Computed values

Crystal & Method & Energy change on exchange with a surface atom [eV] \\
\hline
single Ni adatom on the Nb(100) surface & r2SCAN+rVV10 & 0.761 \\
a single Pt adatom on Al(111) under 1.5% of biaxial compression & r2SCAN+rVV10 & -0.776 \\